* Ti3CuAu2 (Pmma), (100) surface: r²SCAN surface energy 1.70 J/m²
* Hf16Zr8Ge7RuO64 (P-42m): r²SCAN energy of formation -3.25 eV per atom
* Rb4InHf2SnTaO12 (P3m1): r²SCAN energy of formation -2.59 eV per atom
* BiScSnO6 (bismuth scandium tin oxide) (P4_2nm): G0W0@r2SCAN calculated band gap by G0W0 2.60 eV